1. CoFe2TcO6 (R3): r²SCAN+U crystallographic density Dx 5.79 g/cm^3
2. Rb2MnPdCl6 (P4/mmm): r²SCAN+U+rVV10 crystallographic density Dx 3.67 g/cm^3, decomposition energy ΔEd (compound minus competing phases) 13 meV atom⁻¹, density of states at the Fermi level 0.08 per eV per atom